Simulation summary

At the HSEsol level, NbCo2Te3 (P21/m) (remark: doubtful: differences from other cells or methods may come from unequal k-meshes, smearings or other settings) shows a spin polarisation near the Fermi level of -17.92 %.
According to vdW-DF2, Ag4In (I4/m) has a D(E) averaged from about 0.4 eV below to about 0.4 eV above EF of 0.302 states/eV per atom, a G_VRH of 11.65 GPa, a VRH Young's modulus of 32.41 GPa, a single-crystal elastic constant C11 of 61.42 GPa, a single-crystal elastic constant C12 of 38.59 GPa and a single-crystal elastic constant C13 of 47.25 GPa.
According to r²SCAN, neutral interstitial Zn in MgZnO2 (Pmc2_1) (32-atom cell) has a largest displacement magnitude among host-lattice atoms of 0.622 Å.
At the RS-DDH level, W replacing Cd in cadmium silicon phosphide (I-42d) (1 in 8) shows a calculated energy separation between the highest filled and lowest empty states of 0.812 eV.
According to HISS+SOC, a neutral Ca-on-Ba antisite in BaCaAu2As2 (P-3m1) (24-atom cell) has a calculated energy separation between the highest filled and lowest empty states of 0.000 eV.
At the r²SCAN level, RbKGe2H6 (Pm) shows a compression modulus of 12 GPa.
According to PBEsol, PdNi2Ge2 (Pm) has a frequency of the lowest Γ-point optical mode (negative values denote imaginary frequencies) of 83.66 cm-1.
According to HSE06+D3(BJ), Te2Se (P6_3mc) has a calculated minimum direct band gap of 0.861 eV and a reciprocal of the direction-averaged inverse hole effective mass of 0.274 m0.
At the HSE06 level, the (001) face of potassium tetrachloroferrate(III) (P2_1/c) (4.9 Å film) shows an ionisation energy of 8.5 eV.
At the LDA level, the (111) face of MnIr3 (Pm-3m) (8.7 Å film) shows a work function of 5.6 eV.
At the AM05 level, a neutral missing Cu atom (site 4 of 4) in AuCu7Sn8 (P-3m1) (48-atom cell) shows a D(E) averaged from about 0.4 eV below to about 0.4 eV above EF of 0.350 states/eV per atom.
At the optB86b-vdW level, the (101) face of Ti4GeSi (P4/mcc) (9.6 Å film) shows a work function of 3.8 eV.
According to PBEsol, a neutral Se-on-Nb antisite in LiAg2NbSe4 (P-42m) (32-atom cell, from the pure elements) has a defect formation enthalpy ΔHf of 5.1 eV.
According to r²SCAN, the (100) face of YAg2GaAl (P4/nmm) (8.3 Å film) has a work function of 4.1 eV.
According to PBEsol+DMFT, Tl4Cr2F2I3Cl3 (C2) has a highest long-lived on-site d-electron moment in the paramagnetic (PM) phase of 3.946 Bohr magnetons and a highest instantaneous on-site magnetic moment of the d electrons of 3.987 Bohr magnetons.
According to r²SCAN, the (110) face of Sc3PtNi2 (P4/mmm) (9.0 Å film) has an average nearest-neighbor distance ⟨dNN⟩ of 2.611 Å, a slab thickness between the outermost nuclei of 6.919 Å and a minimum atomic pair distance r_min of 2.496 Å.